Sr$_3$GaN$_3$ [P6$_3$/m, #176], (0001) face by r²SCAN+rVV10 -> surface formation energy 0.72 J/m2
CaAc$_2$ZrTe$_6$ [P2$_1$/c, #14], (11-2) face by r²SCAN+rVV10 -> surface formation energy 0.58 J/m2
Ba$_3$Fe$_2$TiO$_8$ [P4/mmm, #123], (201) face by r²SCAN+U -> surface formation energy 0.98 J/m2
CsAgTe [P-1], (001) surface by r²SCAN+rVV10 -> surface formation energy 0.27 J/m2
Gd$_3$NSe$_3$ [Pnma, #62], (100) face by r²SCAN+rVV10 -> surface formation energy 0.52 J/m2
HfMoO$_5$ [C2/c, #15], (11-1) face by r2SCAN meta-GGA -> surface formation energy 0.65 J/m2
Rb$_2$HgI$_2$Cl$_2$ [P2$_1$/m, #11], (101) face by r²SCAN+rVV10 -> surface formation energy 0.19 J/m2
Fe$_2$TiAl [Fm-3m, #225], (111) face by r2SCAN meta-GGA -> surface formation energy 2.23 J/m2
ZrTiN2 [P63/mmc], (10-10) surface by r2SCAN meta-GGA -> surface formation energy 1.88 J/m2
GeSiO$_4$ [C2/c, #15], (130) face by r2SCAN meta-GGA -> surface formation energy 1.25 J/m2
AcAl2 [Imma], (011) surface by r2SCAN meta-GGA -> surface formation energy 0.72 J/m2
K$_2$AgSbO$_4$ [P4/mmm, #123], (110) face by r2SCAN meta-GGA (remark: may be polar) -> surface formation energy 1.17 J/m2
Ni2CuZn2Si [P4/mmm], (110) surface, no spin by r2SCAN meta-GGA -> surface formation energy 1.39 J/m2
YCuAs$_2$ [P4/nmm, #129], (102) face by r²SCAN+rVV10 -> surface formation energy 1.11 J/m2
Ta$_6$Ga$_2$Ge$_9$As [C2, #5], (110) face by r2SCAN meta-GGA -> surface formation energy 1.55 J/m2
(C$_{16}$H$_{17}$ONSe)(C$_{16}$H$_{17}$O$_2$N) [P1, #1], (011) face by r²SCAN+D4 -> surface formation energy 0.09 J/m2
Hf$_3$ZrO$_8$ [P1, #1], (-111) face by r2SCAN meta-GGA -> surface formation energy 1.43 J/m2
cadmium dihydroxide (Cd(OH)$_2$) [Cm, #8], (11-1) face by r2SCAN meta-GGA -> surface formation energy 0.62 J/m2
LiGdAg2Ir2(SO4)6 (0 1 1) surface [Cc] by r2SCAN meta-GGA (remark: perhaps lowered by a distortion) -> surface formation energy 0.65 J/m2
Y$_5$Ni$_{10}$Al$_2$ [Imm2, #44], (100) face, nonmagnetic calculation by r2SCAN meta-GGA -> surface formation energy 1.66 J/m2
PbLa8Ta3O21 [C2/m], (11-1) surface by r2SCAN meta-GGA -> surface formation energy 0.95 J/m2
Li$_2$V$_4$O$_{11}$ [C2/m, #12], (001) face, alternative termination by r²SCAN+U+rVV10 (remark: perhaps lowered by a distortion) -> surface formation energy 0.61 J/m2
HfSe [I4$_1$md, #109], (101) face by r²SCAN+rVV10 -> surface formation energy 1.76 J/m2
osmium disilicide (OsSi$_2$) [C2/m, #12], (111) face by r2SCAN meta-GGA -> surface formation energy 1.89 J/m2
SrBeF4 [Pnma], (210) surface by r2SCAN meta-GGA -> surface formation energy 0.44 J/m2
Sc$_7$HfAg$_4$Ga$_4$ [P-43m, #215], (221) face by r2SCAN meta-GGA -> surface formation energy 1.48 J/m2
Cu$_3$NbO$_4$ [I-42m, #121], (110) face by r2SCAN meta-GGA (remark: perhaps lowered by a distortion) -> surface formation energy 0.52 J/m2
Fe$_2$Cr$_3$O$_{12}$ [P2$_1$/c, #14], (10-1) face by r²SCAN+U+rVV10 -> surface formation energy 0.62 J/m2
CaBi$_2$O$_4$ [C2/m, #12], (100) face by r²SCAN+U -> surface formation energy 0.06 J/m2
TbMnSi [P4/nmm], (103) surface by r2SCAN meta-GGA -> surface formation energy 1.59 J/m2
NbW$_2$B [Cmcm, #63], (010) face by DFT (PBEsol) -> surface formation energy 3.65 J/m2
Sc$_3$ThZrCN$_4$ [P2$_1$/m, #11], (100) face by r2SCAN meta-GGA -> surface formation energy 0.67 J/m2